First-principles data

According to r2SCAN, static, by perturbation theory, NaNbO2(OH)2 (Pc, No. 7) has a powder-averaged static d of 6.71 pm/V and a largest static d for like polarisations of 12.97 pm/V. At the r2SCAN, static, by perturbation theory level, SrOsCdH6 (F-43m, No. 216) shows a powder-averaged static d of 16.92 pm/V and a largest static d for like polarisations of 23.12 pm/V. At the r2SCAN, static, by perturbation theory level, TiGeO4 (I-4, No. 82) shows a powder-averaged static d of 3.72 pm/V and a largest static d for like polarisations of 5.09 pm/V. At the r2SCAN, static, by perturbation theory level, BaHgSnS4 (Ama2) shows a powder-averaged static d of 8.34 pm/V and a largest static d for like polarisations of 12.14 pm/V.